Calculated properties

wurtzite aluminum nitride (space group P6_3mc), defect pair of O incorporated on the N sublattice and Zn incorporated on the Al sublattice, most stable geometry for each charge state by r2SCAN meta-GGA (remark: not checked against measurements) -> relaxation volume in charge state 0 2.6 Å^3, formation energy sensitivity to equibiaxial tensile strain in the (001) plane for the defect with charge 0, ∂E_form/∂ε -49 meV/%, lowest slope of formation energy vs. tensile strain among defect orientations, uniaxial stress along [100], charge 0 -21 meV/%, rate of change of the formation energy with uniaxial-stress tensile strain along [100], q = 0, highest value over orientations -11 meV/%
alpha-Al2O3 (space group R-3c), W on Al's site, in its lowest form at each charge by HSE06 hybrid DFT (remark: not checked against measurements) -> V_rel (q = +1, E_F = VBM) 8.8 Å^3, ΔV_rel (q = +1, E_F = E_C) 17.0 Å^3
alpha-titanium (space group P6_3/mmc), interstitial N atom, most stable configuration on the diffusion path by RPBE (remark: the same calculation in PBEsol missed its lab check) -> defect relaxation volume 4.3 Å^3
carbon (C) (space group Fd-3m), defect pair of a N substitutional and an O substitutional, most stable geometry for each charge state by HSE06 hybrid DFT -> V_rel (q = -1, E_F = VBM) 4.3 Å^3, ΔV_rel (q = -1, E_F = E_C) 3.5 Å^3, min. slope of formation energy vs. (001) biaxial tensile strain across orientational variants of the defect, q = -1, E_F = VBM -313 meV/%, largest (most positive) strain derivative of the formation energy among defect orientations, (001) biaxial tension, charge state -1, Fermi level at the valence band maximum -46 meV/%, lowest slope of formation energy vs. tensile strain among defect orientations, uniaxial stress along [110], charge -1, Fermi level at the valence band maximum -162 meV/%, maximum strain derivative of the defect formation energy over orientations, uniaxial tension along [110], charge state -1, Fermi level at the VBM 117 meV/%
c-silicon, defect pair of an As substitutional and an interstitial C atom, most stable geometry for each charge state by HSE06 hybrid DFT -> relaxation volume in charge state 0 8.5 Å^3, lower bound over defect orientations of the formation energy change per unit tensile biaxial strain in the (001) plane, defect charge 0 -152 meV/%, maximum dE_f/dε over defect orientations for biaxial tensile strain in the (001) plane, charge state 0 108 meV/%, lowest slope of formation energy vs. tensile strain among defect orientations, uniaxial stress along [110], charge 0 -89 meV/%, rate of change of the formation energy with uniaxial-stress tensile strain along [110], q = 0, highest value over orientations 92 meV/%
Pd2Al3 (space group P-3m1), Pd interstitial, non-split, open-site interstitial, lowest E_f of those found by r2SCAN meta-GGA -> defect relaxation volume (135-site supercell) 5.3 Å^3, QTAIM charge of the Pd interstitial atom -1.48 e
zinc blende gallium arsenide, defect pair of Sn incorporated on the Ga sublattice and a Ga vacancy, most stable configuration on the diffusion path by DFT (PBEsol) (remark: a rival form or path lies close; the same calculation in r2SCAN missed its lab check) -> V_rel (q = -2, E_F = VBM) -10.4 Å^3, ΔV_rel (q = -2, E_F = E_C) -44.6 Å^3
monoclinic HfO2 (space group P21/c), C on O's site next to interstitial Li, in its lowest form at each charge by r2SCAN meta-GGA (remark: not checked against measurements) -> relaxation volume in charge state 0 7.8 Å^3
rhodium silicide (RhSi) (space group Pnma), B_i migration, highest TS for [100] diffusion, B coordination: 2 Rh + 2 Si by r2SCAN meta-GGA (remark: rough, from a coarse k-mesh) -> defect relaxation volume 9.8 Å^3
MgO (space group Fm-3m), Cu on Mg's site, in its lowest form at each charge by DD-r2SCAN (remark: not checked against measurements) -> V_rel (q = -1, E_F = VBM) 4.6 Å^3, ΔV_rel (q = -1, E_F = E_C) -5.8 Å^3, ∂E^f/∂ε_biax, (001) plane, tensile ε > 0, q = -1, E_F = VBM -73 meV/%, strain coefficient of the formation energy for uniaxial stress along [110], tension positive, charge state q = -1, E_F = VBM -34 meV/%
4H-silicon carbide (space group P6_3mc), Ca incorporated on the Si sublattice, most stable geometry for each charge state by r2SCAN meta-GGA (remark: not checked against measurements) -> V_rel (q = -2, E_F = VBM) 15.0 Å^3, ΔV_rel (q = -2, E_F = E_C) 14.3 Å^3, ∂E^f/∂ε_biax, (001) plane, tensile ε > 0, q = -2, E_F = VBM -374 meV/%, strain coefficient of the formation energy for uniaxial stress along [100], tension positive, charge state q = -2, E_F = VBM -150 meV/%
copper(I) oxide (Cu2O) (space group Pn-3m), Cu vacancy, most stable geometry for each charge state by HSE06 hybrid DFT (remark: not checked against measurements) -> V_rel (q = -1, E_F = VBM) -5.5 Å^3, ΔV_rel (q = -1, E_F = E_C) -9.4 Å^3, ∂E^f/∂ε_biax, (001) plane, tensile ε > 0, q = -1, E_F = VBM 12 meV/%, lowest slope of formation energy vs. tensile strain among defect orientations, uniaxial stress along [110], charge -1, Fermi level at the valence band maximum 0 meV/%, maximum strain derivative of the defect formation energy over orientations, uniaxial tension along [110], charge state -1, Fermi level at the VBM 8 meV/%